formula	space group	theory	result	experiment
LaPtAu	C2/m, monoclinic	r2SCAN+rVV10	atomic volume 22.5 A^3/atom	-
Li3AlS3	Cc, monoclinic	r2SCAN+rVV10	formation enthalpy -1.44 eV atom⁻¹	-
K7Mn2O6Br3	Cm, monoclinic	r2SCAN	calculated Eg^dir 2.79 eV	-
Mn2OCl2	I4/mmm	r2SCAN+U	net magnetic moment μ 0.00 μB per atom	-
selenium	R-3, rhombohedral	diffusion Monte Carlo on cohesion (with LDA's fixed nodes)	DMC atomization energy per atom 2.45 eV atom⁻¹	Se (P3121): cohesive energy = 227.1 kJ/mol, or 2.354 eV per atom (standard enthalpy of atomisation)
RbAgO	I4/mmm, tetragonal	PBE	formation enthalpy -0.77 eV atom⁻¹	-
RbK2ScF6	Fm-3m, cubic	HSE06	calculated band gap Eg 8.02 eV	-
Li2HfS3	P-3m1, trigonal	r2SCAN+rVV10	ρ 4.07 g/cc; crystal binding energy relative to isolated atoms 4.75 eV atom⁻¹; DOS at the Fermi level 0.336 per eV per atom	-